Simulation summary

Compound; System; Method; Remark; Defect formation energy E_f for q = -2 [eV]
O at an interstitial site near the interface between the WSe2 monolayer and its amorphous HfO2 overlayer; 0.1 Å into the monolayer WSe2 from interface 1, bonded to 1 Hf + 1 Se at charge 0, bonded to 3 Hf at charge -2, Fermi level at the VBM of monolayer WSe2, against O2 molecules; HSE06+D3(BJ); "one site in one model; the defect moves or rebonds away from this site; not converged with the cell's size; its depth differs with its charge; not checked against measurements"; -1.01